Computed values

Within r²SCAN, Mg2InPN4 (Pmn21) is found to have a bulk modulus K of 157 GPa.
tetragonal Y$_3$Ru$_2$Cu (P4/mmm, No. 123) was studied in r²SCAN, harmonic, where its r2SCAN frequency of the lowest optical mode at Γ (negative values denote imaginary frequencies) equals 69 cm⁻¹, its max. phonon frequency at q = 0 (r2SCAN, without NAC) equals 207 cm⁻¹, its lowest cell-doubling phonon frequency (r2SCAN, negative if imaginary) equals 36 cm⁻¹, its r2SCAN imaginary soft-mode frequency (most negative value, 0 if none) equals 0 cm⁻¹, its upper limit of the r2SCAN phonon spectrum equals 216 cm⁻¹ and its average phonon frequency (r2SCAN) equals 131 cm⁻¹.
Within the Boltzmann equation for a metal (r²SCAN, scaled by Ziman's formula, with PBEsol's spin-orbit correction), TaPt (P4/mmm) is found to have a phonon-limited resistivity at 77 K from the Ziman formula (r2SCAN, including any spin-orbit correction) of 1.84 micro-ohm cm.
Within r²SCAN+rVV10, monoclinic Al$_2$Te$_2$Se (Cc, No. 9) is found to have a shear modulus of 19 GPa and a Young's modulus of 47 GPa.
Within r²SCAN, monoclinic Sr$_2$Co$_2$Ge$_2$N (C2/m, No. 12) is found to have a cell volume per atom of 18.8 Å3/atom.
orthorhombic BaGa$_2$Se$_4$ (Cccm, No. 66) was studied in the study of doping limits (r²SCAN, against HSE06's band edges), where its Fermi-level limit for hole doping, measured upward from the top of the valence band equals 0.11 eV and its E$_C$ − E$_F$ at the n-type doping limit equals -0.06 eV.
Within r²SCAN, with a whole hole, orthorhombic Pr$_2$NBr$_2$F (Ibam, No. 72) (element: N, hole: whole) is found to have a first inflection point of the N K-edge with a full core hole of 397.2 eV, a photon energy of the first N K-edge NEXAFS peak (FCH) of 399.5 eV, an absorption cross-section at the first N K-edge peak with a full core hole of 2.280 Mb and a position of the most intense feature in the nitrogen K-edge spectrum calculated with a full 1s hole of 399.5 eV.
Within r²SCAN+rVV10, harmonic, hexagonal Ni$_7$SbAs$_2$ (P6$_3$cm, No. 185) (element: Sb) is found to have a r2SCAN+vdW rms vibrational amplitude of Sb per Cartesian direction at 298 K of 0.0927 angstrom.
Within GGA-PBEsol, B19 WIr (wavelength: 555, thickness: 200) is found to have a minimum principal-axis plasma energy ħω_p,min of 6.24 eV, an E$_p$,mid/E$_p$,max of the three principal plasma energies of 0.97, a reflectance (555 nm) of 53 %, a LSPR quality factor −ε′/ε″ (λ = 555 nm) of 0.00, a L* colour parameter of 77.7 and a CIELAB red–green component of -1.
Within HSE06 with spin-orbit coupling where it matters, at 300 K, hemusite (Cu$_6$SnMoS$_8$) is found to have a hole density-of-states effective mass (HSE06) of 2.21 m_e.
Mg3HgS4 (P-43m) was studied in HSE06, where its formation energy equals -1.24 eV atom⁻¹.
hexagonal LaHg$_2$ (P6/mmm, No. 191) was studied in r²SCAN, where its formation energy equals -0.58 eV atom⁻¹.
monoclinic CuV$_4$O$_{11}$ (Cm, No. 8) was studied in r²SCAN+U, where its cell volume per atom equals 11.5 Å3/atom.
orthorhombic AgBi$_3$ (Imm2, No. 44) was studied in r²SCAN, where its magnetic moment equals 0.00 μ_B/atom.
Within derived from AMSET without the carriers' screening of phonons (r²SCAN's bands fitted to HSE06's, with spin-orbit coupling), and from the phonons' Boltzmann equation (r²SCAN), MgSiAsP (I212121) is found to have a maximum n-type thermoelectric figure of merit at 600 K (κ$_L$ scaled from 300 K) of 0.095.
chromatite (CaCrO$_4$) was studied in r²SCAN, where its formation energy equals -2.53 eV atom⁻¹. Experimentally, CaCrO4 (I41/amd) has a formation enthalpy of -1379.1 kJ/mol (single crystal, 298 K).